With r²SCAN, we obtain for GdAl2Si2 in P-3m1 a formation energy of -0.4 eV per atom.
With r²SCAN, we obtain for orthorhombic CaLaGa2 in No. 38 a volume of 27 Å³ per atom.
Calculations on orthorhombic SrO3 in No. 41 with HSE06 yield a least vertical distance from the electrons' band to the next, near its edge, in HSE06, up to 5 eV of 0.34 eV.
With HSE06, we obtain for monoclinic CaHo2Te2Se2 in No. 10 (remark: 4f levels left out) a computed band gap of 1.6 eV.
With r2SCAN+rVV10, we obtain for tetragonal LiZnAsO4 in No. 82 a shear modulus of 22 GPa and a Young's modulus of 59 GPa.
Calculations on orthorhombic SrZn2 in No. 74 with r²SCAN yield a magnetic moment of 0.0 μB per atom.
With HSE06, we obtain for orthorhombic Ti3GeO8 in No. 21 a least vertical distance from the electrons' band to the next, near its edge, in HSE06, up to 5 eV of 0.45 eV.
With DD-r2SCANH with spin-orbit coupling, we obtain for rhombohedral SbSiTe3 in No. 148 an excess of the least direct gap over the band gap by DD-r2SCANH of 0.00 eV.